PET-OMAD-S (machine-learned potential) gives cubic As3 Ga2 In2 P1 (F-43m) a V/N of 24.8 Å³ per atom.

DFT (PBEsol) gives MnFe4Pt3 (Pm) (-2% biaxial strain in the (001) plane) a calculated bandgap of 0.00 eV.

vdW-DF2 predicts that monoclinic C (carbon) (C2/m) ([100] axis strained uniaxially by -0.5%) has a harmonic mean of the directional hole effective masses of 0.559 m0, an E(ε) − E(0) of 0.534 meV atom⁻¹ and a uniaxial stress (tension positive) of -5.129 GPa. Measurements on C (diamond, Fd-3m) find a hole mass of 1.1 m_e (single crystal, effective mass from Hall data, natural p-type, Hall measurements).

TM gives fcc aluminium (under an applied pressure of 5 GPa) a DOS within ~0.2 eV of E_F of 0.367 states/eV per atom, an average band velocity magnitude at E_F of 14.42 10⁵ m/s and a ΔH relative to BCC of -117.9 meV atom⁻¹.

r2SCAN meta-GGA predicts that tetragonal Au1 B1 Se2 (I-42d) has a median of the energy distribution of optical transitions of 4.098 eV.

HSE06@PBE predicts that cubic Cs2SnF6 (cesium hexafluorostannate(IV)) (Fm-3m) has a calculated bandgap of 8.06 eV.

HSE06+D3 gives Ga7AlSe5S3 (P3m1) (+2.25% biaxial strain in the (0001) plane, other dimensions held) a calculated smallest valence-to-conduction band gap at the same k-point of 1.800 eV, an E(ε) − E(0) of 9.464 meV atom⁻¹ and an average in-plane stress (tensile positive) of 2.600 GPa.

DFT-LDA predicts that rhombohedral AgCN (silver(I) cyanide) (R3m) (-0.5% isotropic strain within the (11-20) plane) (remark: doubtful: it relaxed to a cell whose proportions differ from the given one's by over 8%) has a harmonic mean of the directional hole effective masses of 1.152 m0, an E(ε) − E(0) of 0.777 meV atom⁻¹ and an average in-plane stress (tensile positive) of -1.458 GPa.

PET-OMat-S+D3(BJ) (machine-learned potential) gives trigonal ordered WSe1.25Te0.75 (P3m1) (+1% isotropic strain within the (0001) plane) a V/N of 21.9 Å³ per atom.

DFT (PBEsol) predicts that cubic Pt7 W1 (Fm-3m) has a bulk modulus B of 301 GPa.

r2SCAN meta-GGA predicts that Sr2UNiO6 (Fm-3m) (remark: doubtful) has a harmonic mean of the directional hole effective masses of 1.555 m0, a VRH shear modulus G of 54.71 GPa, a Young's modulus (Voigt–Reuss–Hill average) of 144.6 GPa, a c11 of 220.6 GPa, a c12 of 92.06 GPa and a c44 of 49.12 GPa.

HSE06 hybrid DFT predicts that tetragonal ordered Hf0.75Ti0.25O2 (P-4m2) has a calculated smallest valence-to-conduction band gap at the same k-point of 3.811 eV.

rev-vdW-DF2 predicts that trigonal Mo2 S1 Se7 Ti2 (P3m1) has a DOS within ~0.4 eV of E_F of 0.306 states/eV per atom.

MACE-MPA-0 (machine-learned potential) predicts that trigonal Mg3 Pb2 Pd4 (P-3m1) has a c11 of 112.4 GPa, a c12 of 64.91 GPa, a c13 of 46.90 GPa, a c33 of 115.9 GPa and a c44 of 12.67 GPa.

r2SCAN meta-GGA gives HfAu2 (I4/mmm) (at 3 GPa) a volume strain ε_V of -1.673 %.

DFT-LDA predicts that zinc-blende gallium mononitride (F-43m) ([110] axis strained uniaxially by -0.8%) has an electron effective mass m* of 0.16 m0. Experimentally, unstrained GaN (zincblende, F-43m) has an electron mass of 0.15 m_e.